DFT (PBE) gives cubic SRO in Pm-3m an a of 3.963 angstrom, a density of 6.312 g cm⁻³ and a mean NN distance of 2.146 angstrom. Measurements on SrRuO3 (orthorhombic perovskite, Pnma) find a density of 6518 kg/m³.
DFT (PBEsol) predicts that CdSiCS in P3m1 has an a of 3.643 angstrom, a c-axis lattice parameter of 6.267 angstrom, a density of 4.254 g cm⁻³ and a mean NN distance of 2.012 angstrom.
r2SCAN meta-GGA predicts that In2NAs in R3m (+2% uniaxial strain along [0001]) has an a of 3.877 angstrom, a c-axis lattice parameter of 39.97 angstrom, a density of 6.101 g cm⁻³, a mean NN distance of 2.335 angstrom, a distance from indium to the closest atom in its first coordination shell of 2.169 angstrom and a largest In–ligand distance in the first coordination shell of 2.621 angstrom.
DFT (PBE) gives TiTa2IrCo8 in Cm an a of 8.942 angstrom, a b-axis lattice constant of 5.197 angstrom, a c-axis lattice parameter of 6.316 angstrom, a density of 12.15 g cm⁻³, a mean NN distance of 2.545 angstrom and a conventional unit cell angle β of 90.22 °.
DFT (PBEsol) predicts that Sc2GaAlO6 in Cm has an a of 10.99 angstrom, a b-axis lattice constant of 3.030 angstrom, a c-axis lattice parameter of 6.624 angstrom, a density of 4.406 g cm⁻³, a mean NN distance of 1.933 angstrom and a conventional unit cell angle β of 105.2 °.
DFT (PBE) predicts that Cs2SrGeI6 in P4/mmm (at 1.5 gigapascals) has an a of 6.104 angstrom, a c-axis lattice parameter of 12.15 angstrom, a density of 4.354 g cm⁻³ and a mean NN distance of 3.236 angstrom.
DFT-LDA gives Ti2NiCu in P2_1/m (uniaxial strain ε = -0.75% along [001]) an a of 6.039 angstrom, a b-axis lattice constant of 3.029 angstrom, a c-axis lattice parameter of 6.434 angstrom, a density of 6.982 g cm⁻³, a mean NN distance of 2.473 angstrom and a distance from copper to the closest atom in its first coordination shell of 2.484 angstrom.
DFT (PBE) predicts that Hf4Mo2BN in P-3m1 (at 4 GPa) has an a of 3.170 angstrom, a c-axis lattice parameter of 14.43 angstrom, a density of 12.31 g cm⁻³, a mean NN distance of 2.443 angstrom, a distance from boron to the closest atom in its first coordination shell of 2.343 angstrom and a largest B–ligand distance in the first coordination shell of 2.343 angstrom.